Computed values

| compound | space group | case | functional | phonon-limited resistivity at 300 K [μΩ cm] | experimental value |
|---|---|---|---|---|---|
| WHfSi2 | P2_1/m | - | DFT (PBEsol) | 60.2 | - |
| HfZr2N3 | P-6m2 | with the lattice vectors of HfNb2N3 | DFT (PBEsol) | 12.3 | - |
| MoTa2VC3 | R3m | - | DFT (r2SCAN) | 66.8 | - |
| aluminum | - | shear strain of +2.25% between the [001] and [110] directions | DFT (PBEsol) | 2.4 | unstrained Al (Fm-3m): resistivity = 2.6 μΩ cm (bulk) |